First-principles data

PBEsol gives O at the asymmetric 35.4° grain boundary (1 -4 1)/(-11 -4 5) (Σ27) in fcc Cu (energetically lowest configuration sampled, 4.92 solute atoms per square nanometre) (remark: not checked against measurements; the solute changed the boundary's structure; a lower structure may exist) an E$_{seg}$ relative to the most stable site in bulk Cu, averaged per solute atom (negative if bound) of -1.38 eV.